Simulation summary

Calculations on trigonal SrCaNi2P2 in No. 164 with r²SCAN yield a Sr 4d partial density of states at the Fermi level per eV per Sr atom of 0.25, a Ca 3d partial density of states at the Fermi level per eV per Ca atom of 0.23, a Ni 3d partial density of states at the Fermi level per eV per Ni atom of 1.07 and a P 3p partial density of states at the Fermi level per eV per P atom of 0.56. With r²SCAN, we obtain for orthorhombic ScCu5In7 in No. 44 an imaginary part of the interband dielectric function at 3 eV of 15 and an imaginary part of the interband dielectric function at 5 eV of 5.4. With r²SCAN, we obtain for V3AlB4 in Pmmm a V 3d partial density of states at the Fermi level per eV per V atom of 1.02, an Al 3p partial density of states at the Fermi level per eV per Al atom of 0.085 and a B 2p partial density of states at the Fermi level per eV per B atom of 0.069. With r²SCAN+U, we obtain for Ca2Mo3O8 in P-1 a B/G of 2.57, a longitudinal wave velocity of 6.33 km/s, a vt of 3.20 km/s, a vm of 3.59 km/s, a Debye temperature (ΘD) of 450 K and a κL,min of 1.3 W/m-K. With r²SCAN, we obtain for Sr2Ir2In3 in C2/m an ε′(633 nm) of -2.5 and an absorptive part ε2 of the complex permittivity for 633 nm light of 12. Calculations on the 155Gd Mössbauer spectrum of GdRh in Pm-3m with r²SCAN yield an isomer shift δ at the Gd site referred to a source embedded in SmPd3 of 0.04 mm/s and a signed quadrupole coupling constant (QCC) of Gd of 0.00 mm/s. With r²SCAN shifted to the HSE06 gap, we obtain for rhombohedral PbCdF6 in No. 148 a photon energy hν at the 1 per micron onset of direct absorption of 4.83 eV, a calculated blueshift of the absorption onset from the bandgap of 0.53 eV, a photon energy hν at the 10 per micron onset of direct absorption of 5.37 eV, a direct optical absorption coefficient α at λ = 589 nm of 0.00 per μm and an ideal solar cell efficiency for a 0.5 μm thick absorber with direct absorption only of 0.0 %. Calculations on Fe13Ir3 in Amm2 with r²SCAN yield a Fermi-level density of states of 0.41 per eV per atom. With r²SCAN, we obtain for orthorhombic YScMg in No. 63 an average QTAIM atomic volume of Y of 26.4 Å^3, an average QTAIM atomic volume of Sc of 24.7 Å^3 and an average QTAIM atomic volume of Mg of 29.1 Å^3. Calculations on hexagonal cesium magnesium bromide (CsMgBr3) in No. 194 with r²SCAN+rVV10 yield a mean Bader effective charge QB of Cs of 0.87 e, a mean Bader effective charge QB of Mg of 1.71 e and a mean Bader effective charge QB of Br of -0.86 e. Calculations on orthorhombic YCu6In6 in No. 71 with r²SCAN yield a mean imaginary part of the interband dielectric function from 800 to 2500 nm of 39. With r²SCAN+rVV10, we obtain for orthorhombic Rb2ZrSeS2 in No. 63 a formation energy of -1.71 eV/atom.